With r2SCAN meta-GGA, we obtain for Tl2InWO3F3 in R3 (remark: doubtful: the cell and its end members may not have kept one structure) an energy of mixing from Tl3WO3F3 and In3WO3F3 in the R3 structure of -1.264 meV/atom.